| crystal | space group | case | functional | remark | result |
|---|---|---|---|---|---|
| amorphous hydrogenated silicon carbonitride (a-SiCN:H) containing 39 at.% hydrogen (Si36N22C28H54 model) | - | reaction Si-H + NH3 → Si-NH2 + H2 of one molecule with one Si-H bond, at one Si–H bond of length 1.5 Å chosen for a low saddle-point energy, with nearest neighbours 2 H, 1 N and 1 C for the attacked atom and 1 Si for the leaving atom | r²SCAN+rVV10 | this method missed its lab check on reaction energies; the glass is a bond-switching model | Gibbs free energy of reaction at 25 °C with the byproduct released to the gas phase and each gas at 1 bar -0.55 eV; Gibbs free energy of reaction at 400 °C with the byproduct released to the gas phase and each gas at 1 bar -0.44 eV; Gibbs free energy of reaction at 900 °C with the byproduct released to the gas phase and each gas at 1 bar -0.35 eV |
| reactant complex of the gas-phase abstraction Ir(EtCp)(cod) + CH3 → Ir(cyclo[CH2CH2CHCHCH2CHCHCH])(EtCp) + CH4 | - | doublet; cod: 1,5-cyclooctadiene | ωB97M-V//ωB97X-D3(BJ) | not checked against measurements | H(298 K) − ΣH(free reactants, 298 K) -6.9 kJ/mol |
| Rh | Fm-3m, #225 | A-type step on the (111) surface, no reconstruction, monolayer-high | r²SCAN+rVV10 on rescaled PBEsol geometries | this method missed its lab check; run without spin, though a magnetic state lies lower | step energy per unit length relative to that of the close-packed B step (triangular microfacet), as a ratio 1.10; isolated-step energy per unit length (extrapolated from terrace widths of 6.2 to 13.1 Å) 207.9 meV/Å |
| neutral He atom interacting with a neutral Pb atom in vacuum | - | lowest-energy electronic state found | scalar-relativistic r²SCAN | - | E(HOMO) at a distance of 0.1 Å -5.40 eV; E(HOMO) at a distance of 0.125 Å -5.47 eV; E(HOMO) at a distance of 0.15 Å -5.53 eV; E(HOMO) at a distance of 0.2 Å -5.58 eV; E(HOMO) at a distance of 0.25 Å -5.64 eV; E(HOMO) at a distance of 0.3 Å -5.79 eV |
| gaseous SeBr3 | - | name: selenium tribromide | ωB97M-V without VV10//ωB97X-D3(BJ) | not checked against measurements | rotationally averaged electronic polarisability in the static limit 17.0 Å³ |
| a 4-atom W cluster on Ta(110) | - | unreacted with the surface | PBEsol | the same calculation in r2SCAN+rVV10 missed its lab check | energy of the heaped or upright form less the flat-lying form 2.15 eV |
| TiSi2 | Fddd, #70 | B bound to the Ti vacancy | r2SCAN | not checked against measurements | log10 of the vacancy-to-host-atom ratio at which half of the boron is trapped at 100 °C -5.4; log10 of the vacancy-to-host-atom ratio at which half of the boron is trapped at 400 °C -3.3; log10 of the vacancy-to-host-atom ratio at which half of the boron is trapped at 800 °C -2.4 |
| CuAu-I ordered In0.5Ga0.5As | P-4m2, #115 | defect pair of Si incorporated on the In sublattice and a vacancy on the Ga sublattice, ordered phase of the alloy, minimum-energy defect configuration at each q | HSE06 | not checked against measurements | relaxation volume ΔV_rel of the -2 charge state, Fermi energy at the valence band edge -29.4 Å³; relaxation volume ΔV_rel of the -2 charge state, Fermi energy at the conduction band edge -62.7 Å³; gradient of formation energy against tensile biaxial strain, (001) plane, charge -2, p-type limit (E_F at VBM) 157 meV/%; minimum strain derivative of the defect formation energy over orientations, uniaxial tension along [100] of the tetragonal cell, charge state -2, Fermi level at the VBM 76 meV/%; max. dE_f/dε over orientations (uniaxial stress ∥ [100], tetragonal cell, tensile ε > 0, q = -2, E_F = E_VBM) 77 meV/% |